Simulation summary

With transition-state theory on r2SCAN+rVV10, we obtain for the reaction O-H* + Ru(chd)(CO)3 → O-Ru(CO)3(chd·H)* (Ru(chd)(CO)3 = tricarbonyl(1,3-cyclohexadiene)ruthenium) at a full inhibitor layer of butylphosphonic acid (bound by BuPO3H2 + OH* → PC4H10O3* + H2O; 3.4 per nm²) on a-SiO2 with an OH site density of 4.1 sites/nm² (surface cell area 1.45 nm², p = 10 Pa) (remark: not checked against measurements; from a constrained structure, not a true saddle; one patch of a glass that a learned potential made; the slab has a lower form; with estimated vibrations) a log10(A / s⁻¹) for the reaction from the adsorbed state at 250 °C of 12.5 and a lg(k/s⁻¹) for the reaction starting from the adsorbed state, 250 °C of -36.6.